Calculated properties

crystal  symmetry  system  theory  remark  local spin population from Voronoi analysis [electrons]
diamond cubic Si  Fd-3m  Cr on Si's site, charge 0, spin 1, about Td symmetry, nucleus: Si with 4 Si at 2.35 to 2.36 Å, 3.87 Å from the atom with the most spin, mean of 12 alike  DD-PBE0 on HSE06 geometries  may be spin-contaminated  -0.007
α-quartz silicon dioxide  #154  Al(Si)-Ge(Si) pair, charge 0, spin 1/2, about C1 symmetry, nucleus: O with 1 Si at 1.60 Å and 1 Al at 1.71 Å, 2.63 Å from the atom with the most spin  r2SCAN on HSE06 geometries  HSE06, which gave the structure, may spread the hole too far  0.183